Sn3S2Se4 in P-3m1
functional: rVV10
formation energy from the elements: -0.36 eV/atom

PbAg2S2 in P-3m1
functional: DFT-LDA
formation energy from the elements: -0.26 eV/atom

Ti₆InBi in Pm3̄
functional: N12
formation energy from the elements: -0.18 eV/atom

Ba5Se4Te in Immm
functional: DFT (PBEsol)
formation energy from the elements: -2.00 eV/atom

Zr₆Ta₃Ir₂Rh in Cmmm
functional: PET-MAD-S 1.6 (machine-learned potential)
formation energy from the elements: -0.40 eV/atom

Mn2P in I4/mcm
functional: DFT-LDA
remark: doubtful: it includes the strain energy of another functional's geometry
formation energy from the elements: -0.38 eV/atom

TiSi2C3 in P3m1
functional: HSE06 hybrid DFT
formation energy from the elements: -0.21 eV/atom

MoSi₂C₃ in P3m1
functional: PET-OMat-S (machine-learned potential)
formation energy from the elements: 0.10 eV/atom

Ti₃S in Cmcm
functional: r2SCAN meta-GGA
formation energy from the elements: -0.94 eV/atom

Li₇O₂I₃ in I4/mmm
functional: MACE-MPA-0 (machine-learned potential)
formation energy from the elements: -1.57 eV/atom

SrCaPd₂Zn in Imm2
functional: AM05
formation energy from the elements: -0.58 eV/atom

CuZn2GaTe4 in I-42m
functional: PET-OMat-S (machine-learned potential)
formation energy from the elements: -0.38 eV/atom